{"compound": "baddeleyite (zirconium(IV) oxide)", "system": "chlorine-fluorine pair (Cl_O–F_i), charge -1, spin 1/2, on the O site with 3 Zr at a mean 2.09 Å, about C1 symmetry, nucleus: Zr with 7 O at 2.06 to 2.28 Å, 3.16 Å from the atom with the most spin", "method": "r2SCAN on HSE06 geometries", "remark": "hardly checked against measurements for such a metal; much of the isotropic part may be the PAW potential's error; the isotropic part is numerically unsure by about 3 MHz; the orbital term is left out, and may be large; the isotropic part lacks core polarization; in a test radical the isotropic part was over 25% off the all-electron value", "a_iso(⁹¹Zr) [MHz]": 24.5}
{"compound": "dissociation of adsorbed NiCl2 into adsorbed NiCl and Cl on Ni/Si-terminated NiSi(111) at a preadsorbed Si coverage of 2.6 nm⁻²", "system": "slab area 1.16 × 10⁻¹⁴ cm² per cell", "method": "r2SCAN+rVV10//rev-vdW-DF2", "remark": "the same calculation in rev-vdW-DF2 missed its lab check on clean surfaces' barriers; it may split as it lands", "Ea from the adsorbed reactant [eV]": 0.24}
{"compound": "gas-phase protolysis NbH3Cp2 + HI → NbH3CpI + CpH", "method": "ωB97X-D3(BJ)", "ΔSTS (298 K, 1 bar, singlet, step 2 of 2, vs. separated reactants) [J/(mol K)]": -133.7, "ΔZPE‡ relative to separated reactants (singlet path, step 2 of 2) [kJ mol⁻¹]": 12.5}
{"compound": "V2AlC", "space_group": "P63/mmc", "system": "Fe migration by the vacancy mechanism, on Al's site, paired with a vacancy of Al", "method": "optB86b-vdW on r2SCAN geometries", "remark": "not checked against measurements; activation energies built on it missed their lab check", "barrier to migration parallel to the (001) plane [eV]": 0.90, "E_saddle,max (solute hops) − E_min (solute–vacancy pair) [eV]": 0.90}
{"compound": "O-site Cl in amorphous In-Zn mixed oxide ([In]:[Zn] = 5:1)", "system": "site average", "method": "HISS", "remark": "a learned potential made the glass; not checked against measurements; a lower hop is often missed; one hop doesn't show how mobile it is", "minimum hopping barrier Eb of Cl in charge state +1 [eV]": 1.99}
{"compound": "m-hafnium(IV) oxide", "system": "nitrogen-tin pair (NO–SnHf), charge 0, spin 1/2, on the O site with 3 Hf at a mean 2.08 Å, about C1 symmetry, nucleus: Hf with 6 O at 2.03 to 2.23 Å and 1 N at 2.16 Å, 2.16 Å from the atom with the most spin", "method": "DD-PBE0 on HSE06 geometries", "remark": "this charge is never the stable one", "net unpaired spin inside the atomic Voronoi polyhedron [electrons]": -0.002}
{"compound": "a free-standing (101) film of 6 cation layers cut from tetragonal (P42/nmc) HfO2", "system": "indexed on a 3.6 × 3.6 × 5.2 Å cell, with 2 H2O taken up on each face, doped with 1 Ti for Hf per 45 Å² cell, dopants in the second cation layer at the face with the lower vacuum level before doping", "method": "one-shot HSE06 on r2SCAN+rVV10 orbitals and geometries", "remark": "not checked against measurements; the doped film is only metastable", "E_sol vs. TiO2 (rutile, consumed) and HfO2 (monoclinic, released) [eV per Ti]": 0.010}
{"compound": "rutile tin(IV) oxide", "system": "tungsten substituting for tin (WSn), charge +1, spin 1/2, about D2h symmetry, nucleus: W with 6 O at 1.95 to 1.99 Å, part of the defect and with the most spin", "method": "DD-PBE0 on HSE06 geometries", "remark": "transition-metal guests' couplings missed their lab check; sensitive to the k-mesh; the orbital term is left out, and may be large; the isotropic part lacks core polarization", "dipolar hyperfine constant T(¹⁸³W) (A∥ = A_iso + 2T) [MHz]": -33.7}
{"compound": "organosilicate glass (SiCOH) with CH2 as a quarter of its bridges (modelled as Si32C16O48H32)", "system": "reaction Si-O + H2S → Si-SH + H-O of one molecule with one Si-O bond, at one 1.62 Å bond picked as typical, with the attacked Si bonded to 4 O, and the leaving O to 2 Si at an angle of 136° to the bond, with the molecule beside it, before it reacts", "method": "r2SCAN+rVV10", "remark": "the glass is a bond-switching model", "Si–O distance (attacked atom to leaving atom) [angstrom]": 1.62, "distance between the attacked Si and the S of the molecule [angstrom]": 3.69, "S–H distance (S from the molecule, H the transferred atom) [angstrom]": 1.34, "distance d(O–H) between the leaving and transferred atoms [angstrom]": 2.72}
{"compound": "Ta", "space_group": "Im-3m", "system": "B trapped at a vacancy, B next to 9 Ta", "method": "DFT-r2SCAN", "remark": "rough, from a coarse k-mesh", "defect relaxation volume [Å³]": -8.3}
{"compound": "aluminium nitride (AlN)", "system": "scandium-vacancy pair (ScAl–VN), charge -1, spin 1, about Cs symmetry, nucleus: N with 4 Al at 1.90 to 1.93 Å, 2.95 Å from the atom with the most spin", "method": "r2SCAN on HSE06 geometries", "remark": "in a test radical the isotropic part was over 25% off the all-electron value", "a_iso(¹⁴N) [MHz]": 13.3, "¹⁴N dipolar HFCC A_dip (A∥ = A_iso + 2A_dip) [MHz]": 1.14}
{"compound": "a-InGaZnO (In:Ga:Zn = 3:1:2)", "system": "O atom (neighbours Zn at 1.95 Å (which has 4 O), In at 2.01 Å (6 O), In at 2.06 Å (6 O); 2.41 Å from the defect) at an O vacancy with one H 3.6 Å away (charge -1; as H on metal; the missing O was bonded to 3 In and 1 Ga; the metals nearest to the vacant site are Zn at 1.5 Å, Ga at 1.6 Å, In at 2.5 Å, Zn at 2.8 Å and Zn at 3.5 Å)", "method": "r2SCAN ΔSCF", "remark": "not checked against measurements; a learned potential made the glass; it may ionize in a larger cell; metals trap two of the electrons, and in HSE06 such forms are almost never as stable as charge +1; without the cell's charged background, about 0.2 eV higher per unit of positive charge", "O 1s BE shift vs. mean O BE of the defect-free film [eV]": -0.96}
{"compound": "gas-phase dissociative ionization e⁻ + YEt2(OH) → YEt2⁺ + OH + 2 e⁻", "method": "ωB97M-V//ωB97X-D3(BJ)", "remark": "not checked against measurements", "0 K thermochemical threshold energy [eV]": 10.68}
{"compound": "a bilayer of BiTeBr (Te-Bi-Br from the bottom) in AbC AbC stacking", "system": "sites lettered from the bottom, anions in capitals", "method": "optB86b-vdW", "remark": "not checked against measurements; sensitive to the choice of valence shells", "interlayer distance between facing atomic planes [angstrom]": 3.042}
{"compound": "zinc monoselenide (ZnSe)", "system": "copper substituting for zinc (CuZn), most stable configuration of each charge state", "method": "DFT-HSE06", "remark": "not checked against measurements", "relaxation volume in charge state 0 [Å³]": -3.3, "lowest (most negative or least positive) strain derivative of the formation energy among defect orientations, (001) biaxial tension, q = 0 [meV/%]": -34, "upper bound over defect orientations of the formation energy change per unit tensile biaxial strain in the (001) plane, defect charge 0 [meV/%]": 33, "minimum ∂E_form/∂ε over orientations, uniaxial tension along [110] with lateral relaxation, charge state 0 [meV/%]": -17, "highest slope of formation energy vs. tensile strain among defect orientations, uniaxial stress along [110], charge 0 [meV/%]": 17}
{"compound": "amorphous GeSe", "system": "reaction Ge-Ge + HCl → Ge-Cl + H-Ge of one molecule with one Ge-Ge bond, at one 2.58 Å bond picked for a low transition state, with the attacked Ge bonded to 3 Se and 1 Ge, and the leaving Ge to 1 Se and 2 Ge at angles of 93° and 97° to the bond", "method": "r2SCAN+rVV10", "remark": "barely checked against measurements; a learned potential made the glass; probably about 0.2 eV too low, to judge by coupled cluster on molecules; the attacked bond doesn't fully break", "reaction barrier measured from the free molecule and the empty glass [eV]": 0.84, "activation energy Ea from the lowest-energy pre-reaction state at the bond [eV]": 0.51}